First-principles data

Q: What does r²SCAN+rVV10 give for octafluorocyclobutane adsorbed on chlorinated rutile TiO2(110), with 2.6 terminal Cl and 2.6 bridging Cl per nm² (coverage 0.87 per nm², intact)?
A: The shortest F(adsorbate)-Ti(surface) bond length is 2.47 Å and the largest Δr(C–F) upon adsorption is 0.028 Å.